First-principles data

When Ce3MnGaS7 (P63) is calculated with r²SCAN shifted to the HSE06 gap, the direct optical absorption onset E_onset at 1 μm⁻¹ is 3.05 eV, the calculated onset–gap separation (E_onset − E_gap) is 0.07 eV, the direct optical absorption onset E_onset at 10 μm⁻¹ is 3.88 eV, the optical absorption coefficient for vertical transitions at a wavelength of 589 nm is 0.00 per μm and the limiting efficiency of a 0.5-micrometre-thick solar cell based on the direct absorption spectrum is 3.2 %.

We ran r²SCAN+U shifted to the HSE06 gap on MnAlF5 (C2/c) and found that its direct optical absorption onset E_onset at 1 μm⁻¹ is 6.99 eV, its calculated onset–gap separation (E_onset − E_gap) is 0.82 eV, its direct optical absorption onset E_onset at 10 μm⁻¹ is 8.30 eV, its optical absorption coefficient for vertical transitions at a wavelength of 589 nm is 0.00 per μm and its limiting efficiency of a 0.5-micrometre-thick solar cell based on the direct absorption spectrum is 0.0 %.

We ran r²SCAN+U shifted to the HSE06 gap on CaNiTi2O6 (C2/c) and found that its direct optical absorption onset E_onset at 1 μm⁻¹ is 4.46 eV, its calculated onset–gap separation (E_onset − E_gap) is 0.13 eV, its direct optical absorption onset E_onset at 10 μm⁻¹ is 5.16 eV, its optical absorption coefficient for vertical transitions at a wavelength of 589 nm is 0.00 per μm and its limiting efficiency of a 0.5-micrometre-thick solar cell based on the direct absorption spectrum is 0.0 %.

We ran r²SCAN shifted to the HSE06 gap on Na3BN2 (P21/c) and found that its direct optical absorption onset E_onset at 1 μm⁻¹ is 3.85 eV, its calculated onset–gap separation (E_onset − E_gap) is 0.96 eV, its direct optical absorption onset E_onset at 10 μm⁻¹ is 5.18 eV, its optical absorption coefficient for vertical transitions at a wavelength of 589 nm is 0.00 per μm and its limiting efficiency of a 0.5-micrometre-thick solar cell based on the direct absorption spectrum is 0.7 %.

We ran r²SCAN+rVV10 shifted to the HSE06 gap on SrYbI2F2 (P4mm) and found that its direct optical absorption onset E_onset at 1 μm⁻¹ is 3.59 eV, its calculated onset–gap separation (E_onset − E_gap) is 0.33 eV, its direct optical absorption onset E_onset at 10 μm⁻¹ is 4.25 eV, its optical absorption coefficient for vertical transitions at a wavelength of 589 nm is 0.00 per μm and its limiting efficiency of a 0.5-micrometre-thick solar cell based on the direct absorption spectrum is 1.2 %.

When BaCa2O3 (P-3m1) is calculated with r²SCAN shifted to the HSE06 gap, the direct optical absorption onset E_onset at 1 μm⁻¹ is 4.09 eV, the calculated onset–gap separation (E_onset − E_gap) is 0.22 eV, the direct optical absorption onset E_onset at 10 μm⁻¹ is 4.50 eV, the optical absorption coefficient for vertical transitions at a wavelength of 589 nm is 0.00 per μm and the limiting efficiency of a 0.5-micrometre-thick solar cell based on the direct absorption spectrum is 0.0 %.

We ran r²SCAN+rVV10 shifted to the HSE06 gap on ZnF2·4H2O (Pca21) and found that its direct optical absorption onset E_onset at 1 μm⁻¹ is 7.87 eV, its calculated onset–gap separation (E_onset − E_gap) is 0.74 eV, its direct optical absorption onset E_onset at 10 μm⁻¹ is 8.89 eV, its optical absorption coefficient for vertical transitions at a wavelength of 589 nm is 0.00 per μm and its limiting efficiency of a 0.5-micrometre-thick solar cell based on the direct absorption spectrum is 0.0 %.

We ran r²SCAN shifted to the HSE06 gap on Li2Ta4O11 (R-3c) and found that its direct optical absorption onset E_onset at 1 μm⁻¹ is 5.22 eV, its calculated onset–gap separation (E_onset − E_gap) is 0.20 eV, its direct optical absorption onset E_onset at 10 μm⁻¹ is 5.35 eV, its optical absorption coefficient for vertical transitions at a wavelength of 589 nm is 0.00 per μm and its limiting efficiency of a 0.5-micrometre-thick solar cell based on the direct absorption spectrum is 0.0 %.